DFT results

Q: What does optB88-vdW//r²SCAN+rVV10 give for the reaction [C6H5O]* + Ru(tmm)(CO)3 → [C6H5O]Ru(tmm)(CO)2* + CO (Ru(tmm)(CO)3 = tricarbonyl(trimethylenemethane)ruthenium) at a full inhibitor layer of phenol (bound by phenol → C6H5O* + H*; 1.7 per nm²) on amorphous Si3N4 with 4.3 NH2 and 4.3 NH per nm² (1.16 nm² cell) (remark: not checked against measurements; a product has no bond to the surface, and might desorb; its edge-sharing tetrahedra may be unusually reactive; one patch of a glass that a learned potential made; the slab has a lower form)?
A: The reaction energy (from the separated reactants to the adsorbed products) is 0.68 eV and the reaction energy (from the separated reactants to the separated products) is 0.95 eV.

Task: estimate the rev-vdW-DF2//r²SCAN+rVV10 result for the reaction O-H* + Mo(cht)(CO)3 → O-Mo(CO)3(cht·H)* (Mo(cht)(CO)3 = tricarbonyl(cycloheptatriene)molybdenum) on amorphous WO3 with 4.1 OH per nm² (a model of tungsten's native oxide) (1.46 nm² cell) (remark: not checked against measurements; one patch of a glass that a learned potential made).
Answer: reaction energy (from the separated reactants to the adsorbed products, with the surface annealed) -1.02 eV

Task: estimate the rev-vdW-DF2//r²SCAN+rVV10 result for the reaction Hf(NMe2)4 → HfC8H24N4(H)* (in which the surface's O-H bond parts, with what it took from the surface in brackets; Hf(NMe2)4 = tetrakis(dimethylamido)hafnium) at a full inhibitor layer of imidazole (bound by imidazole + OH* → C3H3N2* + H2O; 3.3 per nm²) on OH-terminated amorphous HfO2 (6.7 OH nm⁻²) (1.19 nm² of surface per supercell) (remark: not checked against measurements; one patch of a glass that a learned potential made).
Answer: reaction energy (from the separated reactants to the adsorbed products) -1.75 eV

Q: What does r²SCAN+rVV10 give for the reaction [C6H6N]* + SiH2(NEt2)2 → NEt2* + [C6H6N]SiH2(NEt2) (SiH2(NEt2)2 = bis(diethylamino)silane) at a full inhibitor layer of aniline (bound by aniline → C6H6N* + ½ H2; 5.4 per nm²) on bare Cu(111) (1.48 nm² cell) (remark: not checked against measurements; a surface atom is drawn up, over an unknown barrier)?
A: The reaction energy (from the separated reactants to the adsorbed products) is 2.14 eV.

Task: estimate the RPBE//r²SCAN+rVV10 result for the reaction O-H* + Ru(acac)2(CO)2 → O-Ru(acac)(CO)2* + Hacac (Ru(acac)2(CO)2 = bis(acetylacetonato)dicarbonylruthenium) on TiN(111) terminated by a full O overlayer where the next N plane would sit, with one H per three O (1.62 nm² of surface per supercell) (remark: not checked against measurements).
Answer: reaction energy (from the separated reactants to the separated products) 0.70 eV and reaction energy (from the separated reactants to the separated products, with the surface annealed) 0.52 eV

Task: estimate the HSE06-D3(BJ)//r²SCAN+rVV10 result for the reaction O-H* + HfCp(NMe2)3 → O-Hf(C5H5)(NMe2)2* + HNMe2 (HfCp(NMe2)3 = (cyclopentadienyl)tris(dimethylamido)hafnium) on OH/H-terminated Si(100)-(2×1) (one of each per dimer, all OH on the same side of the dimer row) (1.18 nm² of surface per supercell) (remark: not checked against measurements).
Answer: reaction energy (from the separated reactants to the adsorbed products) -1.86 eV, reaction energy (from the separated reactants to the separated products) -1.43 eV, reaction energy (from the separated reactants to the separated products, with the surface annealed) -1.70 eV and desorption energy of the gaseous product 0.43 eV

Task: estimate the ωB97M-V//r²SCAN+rVV10 result for the reaction Ge-H* + SnCl4 → Ge-SnCl3* + HCl on Ge(100) (2×1) reconstructed surface with every dimer atom capped by one H (1.28 nm² of surface per supercell) (remark: not checked against measurements).
Answer: reaction energy (from the separated reactants to the adsorbed products) -0.82 eV and desorption energy of the gaseous product 0.21 eV

Q: What does r²SCAN+rVV10 give for the reaction O-H* + Ru(tmm)(CO)3 → O-Ru(CO)3(tmm·H)* (Ru(tmm)(CO)3 = tricarbonyl(trimethylenemethane)ruthenium) at a full inhibitor layer of butylphosphonic acid (bound by BuPO3H2 + OH* → PC4H10O3* + H2O; 3.4 per nm²), less one molecule per cell, on amorphous MoO3 with 4.1 × 10¹⁴ OH/cm² (model of Mo native oxide) (1.46 nm² of surface per supercell) (remark: not checked against measurements; one patch of a glass that a learned potential made; the reference layer relaxed to a lower form)?
A: The reaction energy (from the separated reactants to the adsorbed products) is 0.76 eV.

Task: estimate the HSE06-D3(BJ)//r²SCAN+rVV10 result for the reaction Si-H* + Hf(MeCp)2Me(OMe) → Si-Hf(MeCp)2(OMe)* + CH4 (Hf(MeCp)2Me(OMe) = methoxo(methyl)bis(methylcyclopentadienyl)hafnium) on α-cristobalite SiO2(101) slab with 4.9 Si-H terminations per nm² of surface (1.63 nm² of surface per supercell) (remark: not checked against measurements).
Answer: reaction energy (from the separated reactants to the adsorbed products) -1.26 eV, reaction energy (from the separated reactants to the separated products) -1.07 eV and desorption energy of the gaseous product 0.19 eV

Q: What does optB88-vdW//r²SCAN+rVV10 give for the reaction Ru(C6H6)(chd·H)* + H2 → RuH(C6H6)* + chd·H2 on O-Ru(C6H6)(chd·H)*-modified a-TiO2 (4.1 OH per square nanometre), the chemisorbed product of O-H* + Ru(C6H6)(chd) → O-Ru(C6H6)(chd·H)* (1.46 nm² of surface per supercell) (remark: not checked against measurements; one patch of a glass that a learned potential made)?
A: The reaction energy (from the separated reactants to the adsorbed products) is 0.40 eV, the reaction energy (from the separated reactants to the separated products) is 1.10 eV and the desorption energy of the gaseous product is 0.70 eV.

Q: What does optB88-vdW//r²SCAN+rVV10 give for the reaction HfCl4 → HfCl3* + Cl* at a full inhibitor layer of butylphosphonic acid (bound by BuPO3H2 → PC4H10O3* + H*; 2.8 per nm²), less one molecule per cell, on wurtzite CoO(0001) with 5.7 bridging OH per nm² (a model of cobalt's native oxide) (1.40 nm² cell) (remark: not checked against measurements; in the adsorbed product the ligand only bridges to the surface; this method nearly closes the oxide's gap)?
A: The reaction energy (from the separated reactants to the adsorbed products) is -2.84 eV.

Q: What does r²SCAN+rVV10 give for the reaction Ru(acac)3 → C15H20O6Ru* + H* (by C-H scission; Ru(acac)3 = tris(acetylacetonato)ruthenium) on clean Co(0001) (1.47 nm² of surface per supercell) (remark: not checked against measurements)?
A: The reaction energy (from the separated reactants to the adsorbed products) is -2.37 eV.

Task: estimate the optB88-vdW//r²SCAN+rVV10 result for the reaction Hf(NMe2)4 → Hf(NMe2)3* + NMe2* (Hf(NMe2)4 = tetrakis(dimethylamido)hafnium) at a full inhibitor layer of aniline (bound by aniline → C6H6N* + ½ H2; 3.5 per nm²), less one molecule per cell, on W(110), with half a layer of O in threefold hollows (2×1) (1.70 nm² cell) (remark: not checked against measurements).
Answer: reaction energy (from the separated reactants to the adsorbed products) -0.47 eV

Q: What does optB88-vdW//r²SCAN+rVV10 give for the reaction HfCp(NMe2)3 → Hf(NMe2)3* + C5H5* (HfCp(NMe2)3 = (cyclopentadienyl)tris(dimethylamido)hafnium) on clean (100)-oriented TiC surface (1.21 nm² of surface per supercell) (remark: not checked against measurements)?
A: The reaction energy (from the separated reactants to the adsorbed products, with the surface annealed) is -1.07 eV.

Task: estimate the rev-vdW-DF2//r²SCAN+rVV10 result for the reaction [C3H4F3S]* + Ru(tmm)(CO)3 → [C3H4F3S]Ru(tmm)(CO)2* + CO (Ru(tmm)(CO)3 = tricarbonyl(trimethylenemethane)ruthenium) at a full inhibitor layer of CF3C2H4SH (bound by CF3C2H4SH → C3H4SF3* + ½ H2; 5.7 per nm²), less one molecule per cell, on bare Ru(0001) (1.57 nm² cell) (remark: not checked against measurements; other bonds change too; the reference layer relaxed to a lower form).
Answer: reaction energy (from the separated reactants to the adsorbed products) -0.14 eV

Task: estimate the rev-vdW-DF2//r²SCAN+rVV10 result for the reaction C5H13O2Si* + H2 → C5H14O2Si + H* at a full inhibitor layer of trimethoxy(propyl)silane (bound by Si(nPr)(OMe)3 → SiC5H13O2* + CH2O* + ½ H2; 2.0 per nm²) on clean Mo(110) (1.54 nm² of surface per supercell) (remark: r2SCAN+rVV10 missed its lab check on layers' densities and losses).
Answer: reaction energy (from the separated reactants to the adsorbed products) -0.48 eV, reaction energy (from the separated reactants to the separated products) 1.00 eV and desorption energy of the gaseous product 1.48 eV

Task: estimate the ωB97M-V//r²SCAN+rVV10 result for the reaction C8H11O2Si* + H2 → C8H12O2Si + H* at a full inhibitor layer of trimethoxy(phenyl)silane (bound by SiPh(OMe)3 + H* → SiC8H11O2* + CH4O; 1.8 per nm²) on OH-terminated amorphous Al2O3 (7.2 OH nm⁻²) (1.11 nm² of surface per supercell) (remark: r2SCAN+rVV10 missed its lab check on layers' densities and losses; one patch of a glass that a learned potential made; the slab has a lower form).
Answer: reaction energy (from the separated reactants to the separated products) 2.44 eV

Task: estimate the RPBE//r²SCAN+rVV10 result for the reaction C4H9S* + H2O → BuSH + OH* at a full inhibitor layer of butanethiol (bound by BuSH + OH* → C4H9S* + H2O; 3.8 per nm²) on amorphous RuO2 film on Ru(0001) bearing 3.8 OH/nm² (model of the native oxide on Ru) (1.57 nm² of surface per supercell) (remark: r2SCAN+rVV10 missed its lab check on layers' densities and losses; its electronic state is in doubt; one patch of a glass that a learned potential made).
Answer: reaction energy (from the separated reactants to the adsorbed products) 1.68 eV, reaction energy (from the separated reactants to the separated products) 0.47 eV and desorption energy of the gaseous product -1.21 eV

Task: estimate the rev-vdW-DF2//r²SCAN+rVV10 result for the reaction Ge-H* + SiCl4 → Ge-Cl* + SiHCl3 on Si0.5Ge0.5(100)-(2×1), with one H on each dimer atom (1.22 nm² cell) (remark: not checked against measurements; one random arrangement of the alloy).
Answer: reaction energy (from the separated reactants to the adsorbed products) -0.29 eV, reaction energy (from the separated reactants to the separated products) 0.00 eV and desorption energy of the gaseous product 0.29 eV

Task: estimate the r²SCAN+rVV10 result for the reaction [C6H6N]* + Ru(EtCp)2 → EtCp* + [C6H6N]Ru(EtCp) (Ru(EtCp)2 = bis(ethylcyclopentadienyl)ruthenium) at a full inhibitor layer of aniline (bound by aniline + OH* → C6H6N* + H2O; 3.3 per nm²), less one molecule per cell, on hexagonal-phase La2O3(0001) hydroxylated to 10.0 OH groups/nm² (1.20 nm² of surface per supercell) (remark: not checked against measurements; the slab has a lower form; the surface has many forms, and lower ones may exist).
Answer: reaction energy (from the separated reactants to the separated products) 2.84 eV

Task: estimate the optB88-vdW//r²SCAN+rVV10 result for the reaction O-H* + Ru(dmbd)(CO)3 → O-Ru(CO)3(dmbd·H)* (Ru(dmbd)(CO)3 = tricarbonyl(2,3-dimethylbutadiene)ruthenium) on ZnO(0001) (wurtzite, hydroxylated, bridging OH 5.6/nm²) (1.08 nm² of surface per supercell) (remark: not checked against measurements; the polar slab has an unscreened field).
Answer: reaction energy (from the separated reactants to the adsorbed products, with the surface annealed) -1.08 eV